DFT results

Formula & Symmetry & System & Method & Remark & Result \\
\hline
gadolinium aluminate & Imma, no. 74 & neutral Al-site vacancy (V$_{Al}$), 40-atom cell, from the pure elements & DFT-HSE06 & doubtful: it includes the strain energy of another functional's geometry & defect formation energy 14.5 eV \\
HfCuAl$_5$ & P4/mmm, no. 123 & neutral Hf-site vacancy (V$_{Hf}$), 28-atom cell & DFT-HSE06 & - & DOS within ~0.4 eV of E$_F$ 0.312 states/eV per atom \\
Y$_2$CrMnO$_6$ & P2$_1$/c, no. 14 & - & DFT-HSE06 & not the ground state & magnetization M 0.7 Bohr magnetons per atom \\
KBaVF6 & P3m1 & neutral Li interstitial, 27-atom cell & DFT-PBEsol & - & net spin magnetisation per cell 7 Bohr magnetons; largest atomic spin magnetic moment 1.860 Bohr magnetons \\
TaPt$_6$Al & P4/mmm, no. 123 & neutral Al-on-Pt antisite defect (Al$_{Pt}$) (next to 8 Pt and 4 Ta), 32-atom cell, from the pure elements & MS-PBEl & doubtful: it includes the strain energy of another functional's geometry & defect formation energy 0.5 eV \\
YbRu$_2$Si$_2$ & I4/mmm, no. 139 & - & BEEF-vdW & - & DOS within ~0.2 eV of E$_F$ 0.348 states/eV per atom \\
Pt17AuAg9 & I4mm & - & r2SCAN+SOC & - & DOS within ~0.4 eV of E$_F$ 0.805 states/eV per atom \\
WSTe & - & free-standing 2D crystal & vdW-DF-cx & - & ionization potential (IP) 5.0 eV \\
MgScIrNi & F-43m & (110) surface, 8.8 Å film & DFT-PBEsol & - & DOS within ~0.2 eV of E$_F$ 0.434 states/eV per atom \\
InAl$_7$PAs$_7$ & Cm, no. 8 & neutral As-site vacancy (V$_{As}$) (site 4 of 5), 32-atom cell, from the pure elements & DFT-HSE06 & doubtful: it includes the strain energy of another functional's geometry & defect formation energy 4.4 eV \\
Sr$_5$Ta$_4$O$_{15}$ & P$\bar{3}$m1, no. 164 & - & DFT-PBEsol & - & atomic volume 13 Å³/atom \\
ZrSn$_3$Se$_8$ & P2/m, no. 10 & Se-site As (As$_{Se}$) (site 1 of 3), 1 in 16 & DFT (LDA) & doubtful: it includes the strain energy of another functional's geometry & energy of substitution 1.4 eV \\
WVO$_4$ & Pbcn, no. 60 & (010) slab, 16.6 Å film & MACE-MPA-0 (machine-learned potential) & not the ground state & surface formation energy 1.3 J/m² \\
Sn$_3$Ge$_2$S$_5$Se$_5$ & Cm, no. 8 & - & r2SCAN+D3(BJ) & - & atomic volume 23 Å³/atom \\
NaLi$_2$Sb & Fm$\bar{3}$m, no. 225 & (110) slab, 16.7 Å film & HISS+SOC & - & calculated direct gap E$_g$,dir 1.412 eV \\
MgCd$_2$HgTe$_4$ & - & slab cut parallel to the (11$\bar{2}$0) plane, about 9 Å thick, with S for the outermost Te & HSEsol & - & calculated direct gap E$_g$,dir 1.670 eV \\